{"compound": "MoHf", "space_group": "Cmme", "method": "optPBE-vdW", "electronic density of states near the Fermi level (within about 0.2 eV) [states/eV per atom]": 1.086, "⟨vF⟩ [10⁵ m/s]": 3.740}
{"compound": "Ti3Sb", "space_group": "Pm-3m", "method": "BEEF-vdW", "electronic density of states near the Fermi level (within about 0.2 eV) [states/eV per atom]": 1.534, "⟨vF⟩ [10⁵ m/s]": 2.104, "orientationally averaged unscreened plasma frequency [eV]": 3.722, "(ρλ)_avg over directions [10⁻¹⁶ Ω m²]": 9.808}